First-principles data

crystal; case; functional; remark; activation energy (largest minimum-to-saddle rise) [eV]; transition state energy with respect to the isolated reactants [eV]
α-cristobalite SiO2(101) surface with a single-silanol density of 4.9 nm⁻²; "reaction O-Mo(NtBu)2(NMe2)* + H2S → O-Mo(NtBu)2(SH)* + HNMe2 (co-reactant's ligand exchange; following O-H* + Mo(NtBu)2(NMe2)2 → O-Mo(NtBu)2(NMe2)* + HNMe2; the grafted Mo is bonded to one O of the surface), surface supercell of 1.63 nm²"; RPBE//r2SCAN+rVV10; r2SCAN+rVV10 missed its lab check on barriers; 0.36; 0.37